Computed values

SG4 gives a (11-20)-oriented surface of ordered Mg1.5Zn1.5La [#160] (film thickness 10.0 Å) a work function of 3.3 eV.